Computed values

We ran r²SCAN on Li2PbMgO4 (I-4m2) and found that its electron effective mass m* is 0.54 m0. We ran r²SCAN on aluminum (Al) (Pm-3n) and found that its unscreened Drude plasma energy is 10.06 eV, its lowest plasmon excitation energy is 15.90 eV, its plasmonic figure of merit −ε′/ε″ at 633 nm is 3.2, its solar-weighted absorptance of an optically thick sample is 8 %, its visible transmittance T_vis at a film thickness of 10 nm is 8 % and its absorptive part ε2 of the interband dielectric function averaged from 800 to 2500 nm is 126. Measurements on Al (Fm-3m) find a plasma energy of 14.76 eV (Drude fit to measurements, epsilon infinity taken as 1).